First-principles data

DFT (r2SCAN) predicts that Cu2InAlSe4 (copper indium aluminum selenide) in P-3m1 has a formation enthalpy of -0.47 eV per atom. PET-OMAD-S+D3(BJ) (machine-learned potential) predicts that Sc2In2AlN5 (scandium indium aluminum nitride) in R3m has a formation enthalpy of -1.10 eV per atom. DFT-PBE predicts that Ge7C in P3m1 has a formation enthalpy of 0.37 eV per atom. DFT-PBE predicts that PtNiSi in F-43m has a formation enthalpy of -0.18 eV per atom. DFT-PBEsol predicts that Ga2AlN2P in P3m1 has a formation enthalpy of -0.55 eV per atom. In experiments on SnO (P4/nmm), the formation enthalpy is -285 kJ/mol (298 K). DFT (LDA) predicts that SnO (tin oxide) in Pmn21 (remark: doubtful: it includes the strain energy of another functional's geometry) has a formation enthalpy of -1.42 eV per atom. DFT (LDA) predicts that HgMgSeTe in P4/mmm has a formation enthalpy of -0.52 eV per atom. DFT-PBE predicts that CuTaO3 (copper tantalum oxide) in Cmcm has a formation enthalpy of -1.97 eV per atom. PET-OMat-S (machine-learned potential) gives TaGeSi in I4mm a formation enthalpy of -0.26 eV per atom. DFT-PBE predicts that IrCoSi2 (iridium cobalt silicide) in P4/mmm has a formation enthalpy of -0.33 eV per atom. DFT-PBE gives HoNiAs in P63/mmc a formation enthalpy of -1.06 eV per atom. MACE-MPA-0 (machine-learned potential) predicts that Ti2AlN3 (titanium aluminum nitride) in P63mc has a formation enthalpy of -1.39 eV per atom. DFT-PBEsol predicts that NaHgSb in P63/mmc has a formation enthalpy of -0.22 eV per atom. DFT (LDA) predicts that CaBaO4 (calcium barium oxide) in P21/c (remark: doubtful: it includes the strain energy of another functional's geometry) has a formation enthalpy of -2.27 eV per atom. DFT (r2SCAN) gives HfSi2N4 in Cc (remark: doubtful: it includes the strain energy of another functional's geometry) a formation enthalpy of -1.28 eV per atom. DFT-PBE gives NbTlAlAs2 in P-4m2 a formation enthalpy of -0.08 eV per atom. PBE+U gives Rb2KVF7 (rubidium potassium vanadium fluoride) in P4/mbm a formation enthalpy of -3.11 eV per atom. In experiments on ZrO2 (monoclinic, P21/c), the formation enthalpy is -1100 kJ/mol (298 K). DFT (LDA) gives ZrO2 in Pca21 (remark: doubtful: it includes the strain energy of another functional's geometry) a formation enthalpy of -3.82 eV per atom. DFT-PBEsol predicts that Al6P4SbAs in Cm has a formation enthalpy of -0.45 eV per atom. DFT-PBE predicts that Ba2SrHf3O9 (barium strontium hafnium oxide) in Cmmm has a formation enthalpy of -3.43 eV per atom. SevenNet-l3i5 (machine-learned potential) gives ZrHf3Si8 in Amm2 a formation enthalpy of -0.59 eV per atom. DFT (LDA) predicts that MgCuPBr in R3m (remark: doubtful: it includes the strain energy of another functional's geometry) has a formation enthalpy of -0.63 eV per atom. rSCAN gives BaHf2W2S6 (barium hafnium tungsten sulfide) in P4/mmm (remark: doubtful: it includes the strain energy of another functional's geometry) a formation enthalpy of -1.20 eV per atom. DFT-PBEsol gives Al2AsSb in Cm (Cm-type order, 50% pairs of dissimilar atoms) a formation enthalpy of -0.23 eV per atom.